Simulation summary

DFT-HSE06 predicts that GaAl3As2BiSb (Cm) has an energy relative to the composition-weighted average of GaAl3As2Sb2 and GaAl3As2Bi2 in their Cm forms of 1.695 meV/atom.